DFT results

| Crystal | Space group | System | Method | Remark | Result |
|---|---|---|---|---|---|
| zincblende GaAs | F-43m, no. 216 | interstitial Co atom, charge +1, spin 1, about Td symmetry, nucleus: Co with 4 Ga at 2.57 Å and 6 As at 2.83 Å, part of the defect and with the most spin | PBEsol on HSE06 geometries | - | net spin on the atom (in its Voronoi cell) 1.640 electrons |
| rutile SnO2 | - | In atom occupying a Sn lattice site, charge 0, spin 1/2, about Cs symmetry, nucleus: Sn with 6 O at 2.06 to 2.08 Å, 4.78 Å from the atom with the most spin, mean of 2 alike | r2SCAN on HSE06 geometries | - | net spin on the atom (in its Voronoi cell) -0.001 electrons |
| HfO2 | Pca21 | Y on Hf's site next to Y on Hf's site, charge -1, spin 1/2, about C1 symmetry, nucleus: Y with 8 O at 2.15 to 3.02 Å, part of the defect, 2.38 Å from the atom with the most spin | HSE06 | this charge is never the stable one; the electron may be partly the host's own | net spin on the atom (in its Voronoi cell) -0.002 electrons; net d spin on the atom (in its PAW sphere) -0.004 electrons |
| beta-Si3N4 | P63/m, no. 176 | interstitial Ir atom, charge +1, spin 1, about S6 symmetry, nucleus: Si with 4 N at 1.71 to 1.76 Å, 2.81 Å from the atom with the most spin, mean of 6 alike | HSE06 | - | net spin on the atom (in its Voronoi cell) -0.003 electrons; net p spin on the atom (in its PAW sphere) -0.002 electrons |
| alpha-Al2O3 | - | Hf atom occupying an Al lattice site next to a Ca atom occupying an Al lattice site, charge +1, spin 1/2, about C1 symmetry, nucleus: Hf with 6 O at 2.00 to 2.07 Å, part of the defect, 5.35 Å from the atom with the most spin | r2SCAN on HSE06 geometries | - | net spin on the atom (in its Voronoi cell) 0.000 electrons |
| 4H-SiC | - | Sc atom occupying a Si lattice site next to a P atom occupying a C lattice site, 4H polytype, charge +1, spin 1/2, on the quasi-cubic site of C and the quasi-cubic site of Si, about Cs symmetry, nucleus: Si with 4 C at 1.84 to 1.94 Å, 1.91 Å from the atom with the most spin | r2SCAN on HSE06 geometries | - | net spin on the atom (in its Voronoi cell) 0.002 electrons |
| ZrHfO4 | Pc, no. 7 | interstitial H atom next to an Al atom occupying a Zr lattice site, polar orthorhombic phase, Hf and Zr in alternate (001) planes, charge +1, spin 1/2, about C1 symmetry, nucleus: Hf with 7 O at 2.05 to 2.27 Å, 2.11 Å from the atom with the most spin | HSE06 | a lower, rearranged state exists | net spin on the atom (in its Voronoi cell) -0.008 electrons; net d spin on the atom (in its PAW sphere) -0.008 electrons |
| diamond cubic Si | - | substitutional In next to substitutional C, charge 0, spin 1/2, about Cs symmetry, nucleus: Si with 4 Si at 2.34 to 2.36 Å, 3.77 Å from the atom with the most spin, mean of 2 alike | r2SCAN on HSE06 geometries | the cell is far too small for this state | net spin on the atom (in its Voronoi cell) 0.013 electrons |
| α-quartz SiO2 | - | Sn atom occupying a Si lattice site next to a Mg atom occupying a Si lattice site, charge -1, spin 1/2, about C1 symmetry, nucleus: Si with 4 O at 1.60 to 1.63 Å, 3.37 Å from the atom with the most spin | PBEsol on HSE06 geometries | HSE06, which gave the structure, may spread the hole too far | net spin on the atom (in its Voronoi cell) 0.005 electrons |
| diamond-cubic Ge | - | substitutional S next to substitutional C, at the measured lattice, charge +1, spin 1/2, about C3v symmetry, nucleus: Ge with 1 C at 2.00 Å and 3 Ge at 2.46 to 2.50 Å, 2.0 Å from the atom with the most spin, mean of 3 alike | DD-PBE0 on HSE06 geometries | - | net spin on the atom (in its Voronoi cell) -0.002 electrons |
| zincblende InP | F-43m, no. 216 | In-on-P antisite defect, charge +2, spin 1, about C3v symmetry, nucleus: P with 4 In at 2.54 to 2.59 Å, 3.99 Å from the atom with the most spin, mean of 3 alike | HSE06 | the ground state is unsure | net spin on the atom (in its Voronoi cell) 0.045 electrons; net s spin on the atom (in its PAW sphere) 0.002 electrons; net p spin on the atom (in its PAW sphere) 0.023 electrons; net d spin on the atom (in its PAW sphere) 0.001 electrons |
| zinc-blende SiGe | F-43m | Cr on Si's site, an ordered alloy, charge 0, spin 1, about Td symmetry, nucleus: Si with 4 Ge at 2.40 Å, 7.86 Å from the atom with the most spin, mean of 12 alike | DD-PBE0 on HSE06 geometries | may be spin-contaminated | net spin on the atom (in its Voronoi cell) -0.009 electrons |